Simulation summary

trigonal GaRbSbH (space group P3m1, #156), (112̄0) slab, 10.9 Å thick film by HSE06 → electron affinity (EA) 2.31 eV